Calculated properties

MgSb3 (Pmm2) / r²SCAN+rVV10 / formation energy -0.10 eV/atom
AuPaBr6 (P-1, #2) / r²SCAN+rVV10 / formation energy -1.18 eV/atom
LiBaSbS3 (Pbam, #55) / r²SCAN+rVV10 / formation energy -1.41 eV/atom
GdYH2Br4 (P-6m2) / r²SCAN+rVV10 / formation energy -1.75 eV/atom
Li4GeIrO6 (C2, #5) / r²SCAN / formation energy -1.83 eV/atom
La2Pt4AlGe3 (P-4m2, #115) / r²SCAN / formation energy -1.09 eV/atom
Li5TlO4 (P42/nmc, #137) / r²SCAN / formation energy -1.72 eV/atom
LiCeAc2S5 (Cmc21, #36) / r²SCAN / formation energy -2.32 eV/atom
AcTiTaO6 (C2) / r²SCAN / formation energy -3.48 eV/atom
Mn2Fe3Ti(PO4)6 (P1) / r²SCAN+U / formation energy -2.36 eV/atom
ScNi5In7 (Imm2, #44) / r²SCAN / formation energy -0.18 eV/atom
Nb2FePd9 (P4/mmm) / r²SCAN / formation energy -0.32 eV/atom